Computed values

DFT-PBEsol run on AlGaIn4N6 (010) (Cm), film thickness 10.2 Å finished: CBM depth below vacuum = 4.55 eV
DFT (LDA) run on rock-salt lead monotelluride (001) (Fm-3m), film thickness 9.6 Å finished: CBM depth below vacuum = 4.03 eV; vs experimental value: PbTe (cubic, Fm-3m): electron affinity = 4.6 eV (298 K)
DFT-PBEsol run on BaGe3 (10-11) (P63/mmc), film thickness 3.8 Å finished: CBM depth below vacuum = 3.17 eV
DFT (LDA) run on PbSe (Cmcm), sheet, 1 layer finished: CBM depth below vacuum = 3.64 eV; vs experimental value: PbSe (Fm-3m): electron affinity = 4.2 eV